Formula & System & Method & Remark & Result \\
\hline
amorphous Ga-Zn oxide (Ga:Zn = 1:1) & Ga atom (with a share of the trapped electrons; neighbours O at 1.91, 1.92 and 2.05 Å; nearest metal Zn at 2.42 Å; 4.29 Å from the defect) at interstitial H (charge -1; as a hydroxyl; nearest metals Zn at 2.4 Å, Zn at 2.5 Å, Ga at 2.6 Å, Ga at 2.7 Å and Zn at 2.7 Å) & HSE06 on r2SCAN geometries & such values missed their lab check; a learned potential made the glass; metals trap two of the electrons; includes a lasting rearrangement of the glass & quadrupole coupling C_Q of ⁷¹Ga -25.9 MHz; field-gradient asymmetry η 0.64 \\
am-Ga₂O₃ & Ga atom (bonded to 5 O; to 4 O without the defect; 3.76 Å from the defect) at an O vacancy (charge 0; the missing O was bonded to 3 Ga; nearest metals Ga at 1.4 Å, Ga at 1.7 Å, Ga at 2.3 Å, Ga at 3.0 Å and Ga at 3.6 Å) & HSE06 on r2SCAN geometries & such values missed their lab check; a learned potential made the glass & quadrupole coupling C_Q of ⁷¹Ga -18.3 MHz \\